Task: estimate the r²SCAN result for the (001) surface of KBH4 (P42/nmc) (ending in 2 H over KB, from the bulk band edges).
Answer: VBM depth below vacuum 7.01 eV

Task: estimate the r2SCAN+rVV10 result for a (0001)-oriented MnP2S6 surface (R3, no. 146) (top layer 3 S, then P, from the bulk band edges).
Answer: VBM depth below vacuum 6.38 eV

Q: What does r²SCAN give for a (100)-oriented OS2Y2 surface (P21/c, no. 14) (top layer S, then Y, from the bulk band edges)?
A: The VBM depth below vacuum is 5.29 eV.

Q: What does HSE give for a (101)-oriented Cu2O5S2Sc2Sr3 surface (I4/mmm, no. 139) (top layer S, then Cu, from the bulk band edges)?
A: The VBM depth below vacuum is 4.10 eV.

Q: What does HSE give for a (100)-oriented CsI4 surface (P21/c, no. 14) (top layer a half-occupied layer of I, then a half-occupied layer of I and I, from the bulk band edges)?
A: The VBM depth below vacuum is 6.47 eV.

Q: What does HSE give for the (10-1) surface of MoO3 (Pc) (ending in half a plane of O over O, from the bulk band edges)?
A: The VBM depth below vacuum is 9.24 eV.
Measurements on MoO3 (Pnma) find an ionisation energy of 9.5 eV.

Task: estimate the r²SCAN result for a (10-17)-oriented ordered MgSe0.5S0.5 surface (R-3m, no. 166) (top layer a half-occupied layer of S, then Mg, from the bulk band edges).
Answer: VBM depth below vacuum 5.72 eV

Task: estimate the r²SCAN result for the (100) surface of PdP2 (palladium diphosphide) (C2/c, no. 15) (top layer P, then Pd, from the bulk band edges).
Answer: VBM depth below vacuum 5.37 eV

Task: estimate the HSE result for a (001)-oriented stannite copper cadmium germanium selenide surface (I-42m, no. 121) (top layer a half-occupied layer of Cu, then 2 Se, from the bulk band edges).
Answer: VBM depth below vacuum 5.27 eV

Task: estimate the r2SCAN+U result for the (0001) surface of FePtSbO6 (P-31c) (ending in half a plane of Fe over 3 O, from the bulk band edges).
Answer: VBM depth below vacuum 8.21 eV

Task: estimate the r2SCAN+U result for the (010) surface of FeVO4 (iron vanadate) (Cmcm, no. 63) (top layer a half-occupied layer of Fe, then 2 O, from the bulk band edges).
Answer: VBM depth below vacuum 8.43 eV

Task: estimate the HSE result for a (110)-oriented AuPb4Rb3 surface (Pmmn, no. 59) (top layer a half-occupied layer of Rb, then Rb and Pb, from the bulk band edges).
Answer: VBM depth below vacuum 2.46 eV

Q: What does HSE give for the (110) surface of Ca2Sb2O7 (Imma) (ending in half a plane of O over O and 2 O, from the bulk band edges)?
A: The VBM depth below vacuum is 8.00 eV.

Task: estimate the r2SCAN+rVV10 result for a (100)-oriented C7H6AgF3N4O3S surface (P21, no. 4) (top layer CO, then F, from the bulk band edges).
Answer: VBM depth below vacuum 5.41 eV

Task: estimate the HSE result for the (110) surface of Ba2InTaO6 (barium indium tantalate) (Fm-3m, no. 225) (top layer 2 O, then Ba2InTaO2, from the bulk band edges).
Answer: VBM depth below vacuum 7.04 eV

Q: What does HSE give for the (001) surface of Ba5CrN5 (C2/m) (ending in Ba over N, from the bulk band edges)?
A: The VBM depth below vacuum is 2.65 eV.

Q: What does r2SCAN+rVV10 give for the (0001) surface of Bi6SiTe10 (R-3m) (ending in Te over Bi, Te, Bi, Te, Te, Bi, Te and Si, from the bulk band edges)?
A: The VBM depth below vacuum is 5.09 eV.

Task: estimate the r²SCAN result for a (10-10)-oriented H7LiMg2Ru surface (P63/mmc, no. 194) (top layer Mg2H3, then 4 H, from the bulk band edges).
Answer: VBM depth below vacuum 5.33 eV

Task: estimate the HSE result for a (001)-oriented CsO5SeV surface (P21, no. 4) (top layer O, then Se and Cs, from the bulk band edges).
Answer: VBM depth below vacuum 7.07 eV

Q: What does r²SCAN give for a (001)-oriented Ag2Cu2O6Te surface (C2/m, no. 12) (top layer a half-occupied layer of Ag, then 2 O, from the bulk band edges)?
A: The VBM depth below vacuum is 3.95 eV.

Task: estimate the r²SCAN result for the (001) surface of DyCuW2O8 (P-1) (ending in half a plane of Cu over O, from the bulk band edges) (remark: 4f levels left out).
Answer: VBM depth below vacuum 6.15 eV

Task: estimate the HSE result for a (101)-oriented AlBCu2S4 surface (I-4, no. 82) (top layer Cu, then S, from the bulk band edges).
Answer: VBM depth below vacuum 6.01 eV

Task: estimate the HSE result for a (0001)-oriented ordered W0.25Mo0.75S2 surface (P-6m2, no. 187) (top layer S, then Mo, S, S, Mo, S, S and W, from the bulk band edges).
Answer: VBM depth below vacuum 5.63 eV

Q: What does HSE give for a (110)-oriented ordered Ge0.125Si0.875 surface (P-43m, no. 215) (top layer 4 Si, then GeSi3, from the bulk band edges)?
A: The VBM depth below vacuum is 5.43 eV.

Task: estimate the HSE result for a (100)-oriented Al2HfO5 surface (Cmcm, no. 63) (top layer Al2HfO5, then Al2HfO5, from the bulk band edges).
Answer: VBM depth below vacuum 7.12 eV

Task: estimate the HSE result for a (10-1)-oriented AgAsRb2S4 surface (P-1, no. 2) (top layer Ag, then Rb2S2, from the bulk band edges).
Answer: VBM depth below vacuum 5.26 eV

Q: What does HSE give for a (100)-oriented ordered Hg0.25Cd0.75Te surface (P-43m, no. 215) (top layer Hg (out of HgCd), then 2 Te, from the bulk band edges)?
A: The VBM depth below vacuum is 5.43 eV.

Task: estimate the r2SCAN+rVV10 result for the (100) surface of PdSeO3 (P21/m) (ending in Se over 3 O, from the bulk band edges).
Answer: VBM depth below vacuum 4.78 eV

Q: What does HSE give for a (100)-oriented Mn4NiO8 surface (C2/m, no. 12) (top layer 2 O, then Mn, from the bulk band edges)?
A: The VBM depth below vacuum is 7.34 eV.

Task: estimate the r²SCAN result for a (10-11)-oriented As2O6Sr surface (P63/mcm, no. 193) (top layer O, then O and As, from the bulk band edges).
Answer: VBM depth below vacuum 8.18 eV

Task: estimate the r2SCAN+U result for a (100)-oriented Ca2Fe(PO4)2·4H2O surface (P-1, no. 2) (top layer O, then H, from the bulk band edges).
Answer: VBM depth below vacuum 5.34 eV

Task: estimate the HSE result for the (10-10) surface of pyromorphite (lead chlorophosphate) (top layer Pb, then O, from the bulk band edges).
Answer: VBM depth below vacuum 6.81 eV